Simulation summary

With r2SCAN+rVV10, we obtain for a surface W atom (bonded to 10 W, and to C and S of the adsorbate; level with the adsorbate-free surface's top heavy atom) beside reacted PhSH (split into C6H5S (on W) and H (on W)) on clean (110) surface of tungsten (areal coverage of 0.88 per square nanometer) (remark: other products may be lower) a smallest bonded W–W distance of 2.72 Å, a length of the longest tungsten–tungsten bond of 3.20 Å, a surface–adsorbate W–C bond length of 2.16 Å and a surface–adsorbate W–S bond length of 2.49 Å.